Task: estimate the DFT-LDA result for CsFeSb (P4/nmm, #129) (remark: doubtful: it relaxed to a cell whose proportions differ from the given one's by over 8%).
Answer: volume 32 Å³ per atom

Q: What does DFT (PBEsol) give for NpAsS (P4/nmm, #129) (under biaxial strain of +1% in the (001) plane)?
A: The strain normal to the (001) plane is -0.374 %.

Q: What does DFT-LDA give for Pd3Ni3Ag2AuSn6 (R3)?
A: The density of states within about 0.4 eV of the Fermi level is 0.366 states/eV per atom.

Q: What does HSE06 hybrid DFT give for Ca$_{3}$In$_{3}$Sn$_{2}$VO$_{14}$ (P321, #150)?
A: The calculated band gap is 3.0 eV.